Computed values

tetragonal CoCu₂Al₃ (P4/mmm, tetragonal) / r2SCAN / absolute value of eQV_zz/h at the copper nucleus 5.73 MHz / highest ν_NQR(Cu) 2.87 MHz
tetragonal Y₂Rh₄Pt₂B (I4/mmm, tetragonal) / r2SCAN / absolute value of eQV_zz/h at the boron nucleus 0.155 MHz / highest ν_NQR(B) 0.077 MHz
hexagonal ScHf (P6̄m2, hexagonal) / r2SCAN / absolute value of eQV_zz/h at the hafnium nucleus 1659 MHz / highest ν_NQR(Hf) 356 MHz
trirutile-type Li₂TiF₆ / r2SCAN / absolute value of eQV_zz/h at the titanium nucleus 9.22 MHz / highest ν_NQR(Ti) 1.89 MHz